[r2SCAN+U] Cl6 In1 Mg1 Np1 in P-31c: In 5s electron count per atom (filled states) = 2.0, barycentre of the filled part of the In 5s band referenced to the valence band edge E_v = -2.27 eV, In 5p electron count per atom (filled states) = 0.6, Np 6d electron count per atom (filled states) = 1.6, Np 5f electron count per atom (filled states) = 4.2, barycentre of the filled part of the Np 5f band referenced to the valence band edge E_v = -0.23 eV
[r2SCAN+rVV10] Al1 Ta2 Te4 in P2_1/c: Al 3p electron count per atom (filled states) = 2.2, Ta 5d electron count per atom (filled states) = 4.1, tantalum 5d band centre (filled states only, Fermi level at zero) = -2.29 eV, Te 5s electron count per atom (filled states) = 1.8, tellurium 5s band centre (filled states only, Fermi level at zero) = -11.25 eV, Te 5p electron count per atom (filled states) = 4.2
[r2SCAN+U] Ca1 Co1 F7 Sr1 in Pnma: Co 3d electron count per atom (filled states) = 6.6, barycentre of the filled part of the Co 3d band referenced to the valence band edge E_v = -4.15 eV, F 2p electron count per atom (filled states) = 5.7, barycentre of the filled part of the F 2p band referenced to the valence band edge E_v = -1.75 eV
[r2SCAN] La4 Pb3 in I-43d: Pb 6p electron count per atom (filled states) = 3.0, lead 6p band centre (filled states only, Fermi level at zero) = -1.52 eV